{"compound": "In4IrRh3", "space_group": "P4/mmm, No. 123", "method": "DFT (r2SCAN)", "states at the Fermi level per eV per atom of its element (Rh 4d)": 0.39, "states at the Fermi level per eV per atom of its element (Ir 5d)": 0.30, "states at the Fermi level per eV per atom of its element (In 5s)": 0.019, "states at the Fermi level per eV per atom of its element (In 5p)": 0.13}
{"compound": "GaIn2Ba5", "space_group": "Pbam, No. 55", "method": "DFT (r2SCAN)", "states at the Fermi level per eV per atom of its element (Ba 5d)": 0.55, "states at the Fermi level per eV per atom of its element (In 5s)": 0.030, "states at the Fermi level per eV per atom of its element (In 5p)": 0.88, "states at the Fermi level per eV per atom of its element (Ga 4s)": 0.013, "states at the Fermi level per eV per atom of its element (Ga 4p)": 0.85}
{"compound": "BaPd4B", "space_group": "Pnma", "method": "DFT (r2SCAN)", "states at the Fermi level per eV per atom of its element (Ba 5d)": 0.19, "states at the Fermi level per eV per atom of its element (Pd 4d)": 0.12, "states at the Fermi level per eV per atom of its element (B 2p)": 0.27}
{"compound": "CaHf3N4", "space_group": "P63/mmc", "method": "DFT (r2SCAN)", "states at the Fermi level per eV per atom of its element (Ca 3d)": 0.16, "states at the Fermi level per eV per atom of its element (Hf 5d)": 0.34, "states at the Fermi level per eV per atom of its element (N 2p)": 0.066}